DFT results

According to EAM (force field), the (010) facet of CoFe [Cmmm, orthorhombic] (8.0 Å film) has a surface formation energy of 1.78 J m-2.
At the DFT (LDA) level, the (010) facet of TiO₂ (titanium dioxide) [Pnma, orthorhombic] (5.5 Å film) shows a surface formation energy of 0.45 J m-2. As measured, TiO2 (rutile, P42/mnm) has a mean surface energy of 2.2 J/m² (calorimetry).
According to SCAN, the (001) facet of face-centered cubic aluminum (10.1 Å film) has a surface formation energy of 1.10 J m-2. When Al (fcc, Fm-3m) is measured, the mean surface energy is 1.169 J/m² (polycrystal, ultrasonic measurement).
According to PET-OMat-S (machine-learned potential), the (11-20) facet of PtSeTe [P3m1, trigonal] (7.9 Å film) has a surface formation energy of 0.79 J m-2.
According to r²SCAN+SOC, the (110) facet of VNbN₂ [Cmc2₁, orthorhombic] (3.9 Å film) (remark: doubtful: it includes the strain energy of another functional's geometry) has a surface formation energy of 2.91 J m-2.
At the PET-MAD-S 1.6 (machine-learned potential) level, the (110) facet of ordered Ta₀.₅Nb₀.₅C [P4/mmm, tetragonal] (4.4 Å film) shows a surface formation energy of 1.82 J m-2.
At the SevenNet-l3i5 (machine-learned potential) level, the (001) facet of monoclinic trinickel tetraselenide (5.3 Å film) shows a surface formation energy of 0.63 J m-2.
At the Stillinger-Weber (force field) level, the (10-10) facet of wurtzite gallium nitride (5.5 Å film) shows a surface formation energy of 2.09 J m-2.
According to DFT (PBEsol), the (11-20) facet of C₂Si [P3m1, trigonal] (4.4 Å film) has a surface formation energy of 2.11 J m-2.
At the DFT (PBEsol) level, the (11-20) facet of Ga₂AlN₃ [P3m1, trigonal] (7.9 Å film) shows a surface formation energy of 2.10 J m-2.
At the DFT (r2SCAN) level, the (001) facet of B1 aluminum nitride (18.2 Å film) shows a surface formation energy of 1.55 J m-2.
At the BLYP level, the (010) surface of CaLa5 [C2/m] (7.5 Å film) (remark: doubtful: it includes the strain energy of another functional's geometry) shows a surface formation energy of 0.56 J m-2.
According to BLYP+D3, the (100) surface of GaAl4P5 [I-4m2] (3.9 Å film) (remark: doubtful: it includes the strain energy of another functional's geometry) has a surface formation energy of 0.90 J m-2.
According to DFT (LDA), the (010) facet of TiSnO₄ [Cmmm, orthorhombic] (10.1 Å film) has a surface formation energy of 1.06 J m-2.
According to DFT (PBE), the (110) surface of orthorhombic tridymite (SiO2) [C2221] (4.4 Å film) has a surface formation energy of 0.53 J m-2. As measured, SiO2 (amorphous) has a mean surface energy of 0.259 J/m² (296 K, surface enthalpy, dried precipitated silica gel, heat of solution calorimetry).
According to DFT (PBE), the (110) facet of Pb₃SnSeTe₃ [P4/mmm, tetragonal] (16.1 Å film) (remark: doubtful) has a surface formation energy of 0.10 J m-2.